optB88-vdW gives SnPb3STe3 [Pmm2] (remark: doubtful: it includes the strain energy of another functional's geometry) an E_f of -0.43 eV per atom. MACE-MPA-0 (machine-learned potential) predicts that HfNb₃ [Fm3̄m] has an E_f of 0.07 eV per atom. MS2 predicts that HfNbAsP [P63mc] has an E_f of -0.96 eV per atom. DFT (LDA) gives TiIrPtAu [Pmmm] an E_f of -0.58 eV per atom. rMS-RPBEl gives AsAu₂Ba₂Sn [P6̄m2] (remark: doubtful: it includes the strain energy of another functional's geometry) an E_f of -0.86 eV per atom. DFT (PBEsol) gives La4O [Pm-3m] an E_f of -1.17 eV per atom. rMS-RPBEl gives Pb7S5Se2 [R-3m] an E_f of -0.43 eV per atom. DFT (PBEsol) gives CdSSeZn [P4̄m2] an E_f of -0.66 eV per atom.